DFT results

Ge3S5Se (Cm), +3% biaxial strain in the (001) plane, other dimensions held by DSH => calculated smallest direct gap 1.401 eV
ScTa2Zn6 intermetallic (P6/mmm) by PET-OMat-S (machine-learned potential) => bulk modulus 118 GPa
boron monoselenide (P-3m1), with the lattice vectors of BS by HSE06+D3(BJ) => calculated smallest direct gap 4.317 eV
BaLaAuS3 (barium lanthanum gold sulfide) (Cmcm) by SevenNet-l3i5 (machine-learned potential) => formation energy -1.63 eV/atom